HfNbCN [P-6m2, hexagonal], neutral nitrogen interstitial (N_i), relative to the pure elements, supercell of 32 atoms | r2SCAN meta-GGA (remark: doubtful: it includes the strain energy of another functional's geometry) | formation energy E_f 3.25 eV
In3Al2P4As [Cm], Zn substituting for In (site 2 of 3), 1 in 9 | PET-OMat-S (machine-learned potential) | ΔE_sub 0.22 eV
AlCu [P4/mmm, tetragonal] | r2SCAN meta-GGA | average DOS within approximately ±0.4 eV of the Fermi level 0.279 states/eV per atom
Ge [Ia-3], (110) surface, 7.4 Å film, hydrogen-capped | DFT (PBEsol) | conduction band minimum below the vacuum level 3.87 eV
SrCaAu4O8 [I-4, tetragonal] | revPBE | calculated bandgap 1.37 eV
ordered W0.25Mo0.75S2 [Pmm2, orthorhombic] | B3LYP | calculated max. energy gap near E_F 1.833 eV | calculated electronic gap between occupied and empty levels 1.833 eV
epsilon-trinickel nitride, neutral nitrogen interstitial (N_i), periodic cell with 24 atoms | DFT-LDA | average DOS within approximately ±0.4 eV of the Fermi level 0.611 states/eV per atom
CuSnO2 [P4mm, tetragonal], lithium incorporated on the copper sublattice (Li_Cu), substitution level 1/8 | PBE+D3(BJ) | ΔE_sub -2.51 eV
ZrWC2 [P-6m2, hexagonal] | r2SCAN meta-GGA | average DOS within approximately ±0.2 eV of the Fermi level 0.572 states/eV per atom | mean magnitude of the group velocity on the Fermi surface 3.119 10⁵ m/s
ordered Hf0.75Zr0.25O2 [Pmm2, orthorhombic], nitrogen incorporated on the oxygen sublattice (N_O) (site 2 of 6), 3.12% N substitution | AM05 | total spin moment m_s of the cell 1 Bohr magnetons | largest on-site spin moment 0.463 Bohr magnetons
BaCaNb2O6 [P4mm, tetragonal] | DFT-LDA | average DOS within approximately ±0.4 eV of the Fermi level 0.255 states/eV per atom
PbSiN2 [P3m1, trigonal] | PBE+D3(BJ) (remark: without LO-TO splitting) | highest phonon wavenumber at q = 0 (without LO–TO splitting) 927 cm^-1
ordered In0.8Ga0.2Sb [R3m, rhombohedral], (11-20) slab, d_slab = 4.6 Å | r2SCAN meta-GGA (remark: doubtful: it includes the strain energy of another functional's geometry) | surface energy per unit area 0.37 J/m2
AuCu3Sn4 [C2/m, monoclinic] | PET-OMat-S (machine-learned potential) | Voigt–Reuss–Hill shear modulus 30.50 GPa | Hill-averaged Young's modulus 80.71 GPa
In2Ga4AsSb5 [Pm, monoclinic] | PET-MAD-S 1.6 (machine-learned potential) | ΔH_f -0.22 eV per atom
cubic aluminum monophosphide, (110) slab, d_slab = 13.5 Å | DFT (PBE) | conduction band minimum below the vacuum level 4.62 eV